PBE run on MnFe4Ni11 in Cm finished: net magnetization = 1.32 μ_B/atom
PBEsol run on NaMnP in P4/nmm, -1.5% equibiaxial strain in (100), other strain components zero finished: net magnetization = 0.42 μ_B/atom
HSE06 run on GdOBr in P4/nmm, -3% equibiaxial strain in (001), other strain components zero finished: net magnetization = 2.33 μ_B/atom
PBEsol run on Mn2SnTiO6 in R3 finished: net magnetization = 0.00 μ_B/atom
PBE run on Sr2HfMnO6 in P4/mmm, under uniaxial strain of -2% in the [001] direction (remark: not the ground state) finished: net magnetization = 0.30 μ_B/atom
PBEsol run on Mo6NiS8 in R-3, under 12 GPa pressure finished: net magnetization = 0.00 μ_B/atom
PBE run on CaCu5-type LaCo5, +1.5% (0001) biaxial strain finished: net magnetization = 1.16 μ_B/atom [observed: unstrained LaCo5 (CaCu5 type, P6/mmm): saturation moment per atom 1.18 μB (4.2 K)]
PBEsol run on Mo3Fe3GaGe in Pm finished: net magnetization = 0.77 μ_B/atom
PBE+U run on 1T-VCl2 (remark: not the ground state) finished: net magnetization = 1.00 μ_B/atom
r2SCAN run on La3CrPbO8 in Cmcm finished: net magnetization = 0.08 μ_B/atom
PBE run on WTiV2O8 in P2/m, +3% uniaxial strain along [001] finished: net magnetization = 0.28 μ_B/atom
r2SCAN run on Fe2Ru3Ni3 in Pmmm, under uniaxial strain of -2.4% in the [010] direction finished: net magnetization = 0.97 μ_B/atom